{"compound": "single silicon vacancy near the boundary between SiO₂ and (001) Si₀.₇₅Ge₀.₂₅ epitaxially strained to Si", "system": "8.9 angstroms inside the Si₀.₇₅Ge₀.₂₅ from interface 2, at a site with 1 Ge and 3 Si bonds", "method": "HSE", "remark": "one site in one model; a nearby site is lower; a lower state of another sort isn't counted; not converged with the cell's size; this method missed its lab check", "vertical level above valence band of Si0.75Ge0.25 (charge 0 to -1) [eV]": 0.72, "relaxation energy after the vertical transition (charge 0 to -1) [eV]": 0.25, "vertical level above valence band of Si0.75Ge0.25 (charge -1 to 0) [eV]": 0.13, "relaxation energy after the vertical transition (charge -1 to 0) [eV]": 0.34, "mass-weighted displacement ΔQ between the charge states (0/-1) [amu^½ Å]": 8.3}